| crystal | symmetry | theory | remark | magnetic moment [μB/atom] |
|---|---|---|---|---|
| TbScTe | P4/nmm | r2SCAN+rVV10 | 4f moments left out; the magnetic order is undecided | 0.0 |